Simulation summary

At the SCAN+rVV10 level, NiRe2O8 (space group P-3m1) (+2% biaxial strain in the (0001) plane) shows a volume of 15 Å³ per atom. At the hybrid DFT (HSE06) level, BaIrSiO<sub>6</sub> (space group P312, #149) (+2% uniaxial strain along [11-20]) shows a volume of 14 Å³ per atom. At the r2SCAN-L level, MgScZn2 (space group Fm-3m) shows a volume of 17 Å³ per atom. According to r2SCAN+rVV10, TiWC<sub>2</sub> (space group R3m, #160) has a volume of 10 Å³ per atom. At the DFT (LDA) level, B1 BaO (+2.4% biaxial strain in the (001) plane) shows a volume of 21 Å³ per atom. According to PET-OMAD-S (machine-learned potential), NbAl (space group P-6m2, #187) has a volume of 17 Å³ per atom. At the hybrid DFT (HSE06) level, ordered Hf<sub>0.5</sub>Ti<sub>0.5</sub>Ge<sub>2</sub> (space group Amm2, #38) (-2.4% biaxial strain in the (001) plane) shows a volume of 16 Å³ per atom. According to r2SCAN+D3(BJ)-ATM, Mg<sub>2</sub>Y<sub>6</sub>GaSi<sub>3</sub> (space group I4mm, #107) has a volume of 23 Å³ per atom.